DFT results

Crystal & Space group & System & Method & Remark & Result \\
\hline
potassium magnesium arsenide KMg4As3 & R-3m & - & PBEsol & - & hole eff. mass (directional harmonic avg.) 0.275 m0 \\
ZnGeO3 & R-3c & - & MACE-MPA-0 (machine-learned potential) & - & heat of formation -1.6 eV/atom \\
tantalum tungsten boride Ta3WB3 & R3m & P = 12 GPa & MGGAC & - & calculated E_gap 0.0 eV \\
Nb-W-Mo compound Nb2WMo4 & Fmm2 & +3.6% strain along the [010] axis, no transverse cell relaxation & r2SCAN & - & N(E) within ~0.2 eV of E_F 0.546 states/eV per atom; strain-induced change in total energy 21.79 meV per atom; uniaxial stress (tension positive) 11.69 GPa \\
ScPdCu3Ni & R3m & +1.5% biaxial strain in the (0001) plane & HSE06 & - & N(E) within ~0.2 eV of E_F 0.317 states/eV per atom \\
CdInBiTe & R3m & on the lattice of CdInSbTe & SevenNet-0+D3(BJ) (machine-learned potential) & - & c44 4.92 GPa; ν_H 0.442; polycrystalline longitudinal sound velocity 2.859 km s⁻¹; S-wave velocity of the polycrystalline material 0.924 km s⁻¹; Debye temperature from elastic constants 95.68 K \\
C10H14O4Pt & P-1 & P = 2 GPa & HISS & doubtful & hole eff. mass (directional harmonic avg.) 1.377 m0 \\
neodymium scandium antimonide NdScSb & I4/mmm & - & r2SCAN & - & magnetic moment per atom 1.7 μ_B/atom \\
silver gallium telluride AgGaTe2 & Amm2 & in the AgAlTe2 lattice & r2SCAN & - & N(E) within ~0.4 eV of E_F 0.243 states/eV per atom \\
CI3F3Ge & C2/m & - & rVV10 & - & mean distance between the Ge site and its first-shell neighbors 2.066 angstrom \\
Au-Zn-Ga compound AuZnGa2 & Cmcm & - & PET-OMat-S (machine-learned potential) & - & heat of formation -0.1 eV/atom \\
BaMgZnGa2 & F222 & - & PBEsol & - & V/N 23 Å³/atom \\
C14H14N4O6 & P-1 & -1.5% uniaxial strain along [100] & HISS & - & calculated E_gap 4.2 eV \\
NdLa3Te4Cl4 & Fmm2 & - & B3PW91 & - & calculated E_gap 1.4 eV \\
Fe-Ni-Ga compound FeNi2Ga & P4/mmm & - & HSE06 & - & N(E) within ~0.2 eV of E_F 0.235 states/eV per atom; spin polarization around the Fermi energy 8.17 %; maximum spin magnetic moment on a single atom 3.201 μB \\
Pd9NiAg2 & P4/mmm & - & PET-OMat-S (machine-learned potential) & - & V/N 15 Å³/atom \\